We ran r2SCAN on tetragonal Mn-Fe-Al compound Mn₂Fe₃Al₄ in I4/mmm and found that its cell volume per atom is 13.0 Å^3/atom.